{"compound": "Cs2AgAs", "space_group": "Cmcm, orthorhombic", "system": "+4.5% biaxial strain in (001), no Poisson relaxation", "method": "r²SCAN+D4", "remark": "without LO-TO splitting", "top zone-centre optical mode [cm^-1]": 203}
{"compound": "BaSr2MgTe4", "space_group": "Cmmm, orthorhombic", "method": "DFT-PBEsol", "remark": "without LO-TO splitting", "top zone-centre optical mode [cm^-1]": 180}
{"compound": "SrZrRhAl", "space_group": "F-43m, cubic", "method": "PET-OMat-S (machine-learned potential)", "remark": "without LO-TO splitting", "top zone-centre optical mode [cm^-1]": 253}
{"compound": "SrBiBS4", "space_group": "C2/m", "system": "-2.4% biaxial strain in the (100) plane", "method": "DFT-PBEsol", "remark": "without LO-TO splitting", "top zone-centre optical mode [cm^-1]": 919}